{"formula": "211 MAX phase Zr2AlC", "case": "Si as a dilute alloying solute", "xc": "r²SCAN", "ΔH_sol(Si) at saturation [eV]": 0.71, "relaxation volume of the Si solute [Å³]": -4.3}